HSE06 (partly with r2SCAN force constants) + T-matrix and Boltzmann transport run on diamond cubic Si, substitutional C, defect conc. 1E20/cm³, charge 0 (remark: the same calculation in r2SCAN missed its lab check) finished: drop in κ_lat at T = 300 K = 27 %, increase in thermal resistivity at 300 K = 2.2 m K/kW
r2SCAN+rVV10 run on clean GaN(101̄0) surface, etch step *GaCl + HCl(g) → *GaCl-Cl + H (on 1 N) (HCl splitting its H-Cl bond; once the site has reacted with 1 HCl), A_cell = 0.99 nm² (remark: other bonds change too) finished: zero-point term in the energy of reaction, referenced to the separated reactants = 0.16 eV
HSE06-D3(BJ)//r2SCAN+rVV10 run on amorphous Si3N4 with 4.3 NH2 and 4.3 NH per nm², reaction [C7H5O2]* + Ru(EtCp)2 → EtCp* + [C7H5O2]Ru(EtCp) (Ru(EtCp)2 = bis(ethylcyclopentadienyl)ruthenium) at a full inhibitor layer of benzoic acid (bound by PhCOOH + NH2* → C7H5O2* + NH3; 4.3 per nm²), less one molecule per cell,, 1.16 nm² cell (remark: not checked against measurements; from a constrained structure, not a true saddle; its edge-sharing tetrahedra may be unusually reactive; one patch of a glass that a learned potential made; the slab has a lower form) finished: ΔE‡ relative to the separated reactants = 6.46 eV, barrier height measured from the adsorbed state = 7.30 eV
optB88-vdW//rev-vdW-DF2 run on reaction CH₂CHC(O)CHCCHC* + O* → CHCHC(O)CHCCHC* + OH* on the Ni(111) surface (remark: the same calculation in rev-vdW-DF2 missed its lab check) finished: activation energy relative to the separately adsorbed reactants = 1.59 eV
hybrid DFT (HSE06) run on 4H-SiC, substitutional Mg impurity at the Si site, 4H polytype, charge -1, spin 1/2, on the quasi-cubic site of Si, about Cs symmetry, nucleus: Mg with 4 C at 2.06 to 2.18 Å, part of the defect, 2.18 Å from the atom with the most spin (remark: the isotropic part lacks core polarization) finished: ²⁵Mg isotropic hyperfine coupling constant = 7.16 MHz, anisotropic ²⁵Mg hyperfine coupling constant b (A∥ = a + 2b) = -3.03 MHz
r2SCAN+rVV10 run on porous organosilicate glass (SiCOH) with two methyl groups to three Si (modelled as Si27C18O45H54), reaction Si-O + HBr → Si-Br + H-O of one molecule with one Si-O bond, at one 1.64 Å bond picked for a low transition state, with the attacked Si bonded to 3 O and 1 C, and the leaving O to 2 Si at an angle of 133° to the bond, with the molecule beside it, before it reacts (remark: the glass is a bond-switching model) finished: internuclear distance r between the attacked silicon and the leaving oxygen = 1.65 Å, Si···Br separation of the attacked centre and the guest molecule's Br = 4.32 Å, distance of the transferred hydrogen atom from the molecule's bromine atom = 1.45 Å, r(leaving O···transferred H) = 1.87 Å
rev-vdW-DF2//r2SCAN+rVV10 run on Mo (110), bare, reaction [C5H7O2]* + Mo(NMe2)4 → NMe2* + [C5H7O2]Mo(NMe2)3* (Mo(NMe2)4 = tetrakis(dimethylamido)molybdenum) at a full inhibitor layer of acetylacetone (enol) (bound by Hacac → C5H7O2* + ½ H2; 3.3 per nm²), less one molecule per cell,, in-plane cell area 1.54 nm² (remark: not checked against measurements; the reference layer relaxed to a lower form) finished: reaction energy to the adsorbed products, relative to the separated reactants = 2.12 eV
RPBE-D3//r2SCAN+rVV10 run on SiI₄(ads) on a-SiO₂, OH site density 4.1 /nm², molecular adsorption, coverage 0.69 nm⁻² (remark: the same calculation in r2SCAN+rVV10 missed its lab check; one small patch, and a learned potential made the glass; the surface is metastable, as it has a lower form) finished: adsorption energy, negative when adsorption is favourable = -0.73 eV